We ran PBEsol on ordered Sn$_{0.25}$Si$_{0.75}$O$_{2}$ in Immm (remark: doubtful: the cell and its end members may not have kept one structure) and found that its energy of mixing from SiO2 and SnO2 in the P42/mnm structure is 120.0 meV/atom.